Calculated properties

Compound  Space group  Case  Theory  Remark  Result
Ta(CH$_3$)$_3$Cl$_2$(ads) → Ta(CH$_2$)(CH$_3$)$_2$Cl$_2$(ads) + H(ads) on TaSi$_2$(10-12) (Si termination, Si precoverage 11.8 nm⁻²)  -  1.53 nm² of surface per periodic cell  optB88-vdW//rev-vdW-DF2  the same calculation in rev-vdW-DF2 missed its lab check on clean surfaces' barriers; the surface itself rearranges; only an estimate, as no saddle converged  activation barrier from the adsorbed reactant 1.52 eV; energy of the transition state relative to the gas-phase reactant 0.64 eV; energy of the transition state less that on the clean surface, both relative to the gas 1.20 eV
GaP (gallium phosphide)  -  cadmium substituting for gallium next to magnesium substituting for gallium, charge -1, spin 1/2, about Cs symmetry, nucleus: P with 3 Ga at 2.33 to 2.35 Å and 1 Cd at 2.52 Å, 3.92 Å from the atom with the most spin  r2SCAN on HSE06 geometries  -  net spin on the atom (in its Voronoi cell) 0.130 electrons
ZnSe (zinc selenide)  -  tin substituting for zinc, total spin moment of 0 μB in the +2 charge state and 1 μB in the +1 charge state  HISS  from an extrapolated curve; such barriers missed their lab check, and real ones can be far lower  classical capture barrier from the configuration-coordinate curves (electron capture at charge +2) 0.28 eV
Al adatom on a freestanding SnO monolayer  -  -  HSE06  the same atoms are lower as another defect; such sites, shapes and spins missed their lab check  height of the Al atom above the sheet's outer atomic plane (charge +1) 1.76 Å; Bader charge of the Al atom (charge +1) 0.89 e; net spin moment (charge 0) 1 μB; distance from the Al atom to its nearest neighbour, O (charge 0) 1.81 Å; Bader charge of the Al atom (charge 0) 1.96 e; net spin moment (charge -1) 0.0 μB
ferroelectric Pca21-phase Hf$_{0.5}$Zr$_{0.5}$O$_2$ with uncompensated V_O (1.56% of O sites)  -  uniform cation-plane-crossing switching path through Pbcm (oxygen crosses), (111) film, ε$_{biax}$ = 0%, one quasirandom Hf$_{16}$Zr$_{16}$O$_{63}$ cell  HSE06 on r2SCAN+rVV10 geometries  not checked against measurements  switching barrier 175.5 meV per formula unit
ordered Hf$_{0.5}$Zr$_{0.5}$O$_2$  Pc  strontium substituting for hafnium next to titanium substituting for hafnium, polar orthorhombic phase, Hf and Zr in alternate (001) planes, charge -2, atom: Sr with 8 O at 2.26 to 3.05 Å, part of the defect  HSE06 ΔSCF on r2SCAN geometries  such values missed their lab check, which had only other elements  core-level Sr 3d binding-energy shift (relative to Sr on Hf's site at charge -2) 0.18 eV
C  Fd-3m  Al on C's site next to B on C's site, charge -1, spin 1/2, about C3v symmetry, nucleus: C with 4 C at 1.51 to 1.56 Å, 4.23 Å from the atom with the most spin, mean of 3 alike  PBEsol on HSE06 geometries  -  isotropic ¹³C hyperfine coupling a 2.95 MHz; axial ¹³C hyperfine coupling b (A∥ = a + 2b) 1.29 MHz; net spin on the atom (in its Voronoi cell) 0.008 electrons
gaseous CHFI  -  name: fluoroiodomethyl radical  G0W0@ωB97X-D3(BJ)//ωB97X-D3(BJ)  not checked against measurements  binding energy of occupied level 1 (counted from the highest, with levels of like energy grouped) 8.8 eV; binding energy of occupied level 2 (counted from the highest, with levels of like energy grouped) 10.5 eV; binding energy of occupied level 3 (counted from the highest, with levels of like energy grouped) 10.6 eV; binding energy of occupied level 4 (counted from the highest, with levels of like energy grouped) 11.4 eV; binding energy of occupied level 5 (counted from the highest, with levels of like energy grouped) 12.9 eV; binding energy of occupied level 6 (counted from the highest, with levels of like energy grouped) 13.2 eV
MgZn7Se8  F-43m  interstitial Mo, an ordered alloy  r2SCAN with HSE06 band edges  a lower state may be missing; a further charge may be stable  highest stable charge 3 e; lowest stable charge 0.00 e
the reaction (CH3)3CNH2* → (CH3)3CNH* + H* on Mo(110) precovered with 2.3 (Cp) per nm²  -  1.75 nm² cell  harmonic transition-state theory on rev-vdW-DF2  this method missed its lab check on clean surfaces' barriers; any barrier to entering the layer is left out; may be too fast, as any rise to the separated fragments isn't counted  log10 of the reaction probability per collision from the gas (300 °C, if the layer doesn't block it) -0.8
hexagonal lanthanum oxide  -  manganese substituting for lanthanum, charge 0, spin 2, about C1 symmetry, nucleus: Mn with 4 O at 1.89 to 1.93 Å, part of the defect and with the most spin  DD-PBE0 on HSE06 geometries  not checked against measurements  quadrupole coupling eQVzz/h of ⁵⁵Mn 72.4 MHz
Ru-substituting W at the [001] symmetric tilt Σ5 (210) grain boundary in CsCl-type RuAl  -  lowest-energy site, one solute atom per 1.19 nm²  r2SCAN  -  shortest W-Ru distance from the solute 2.49 Å; shortest W-Al distance from the solute 2.59 Å; Bader charge of the W solute 0.46 e; Voronoi volume of the W solute 15.0 Å³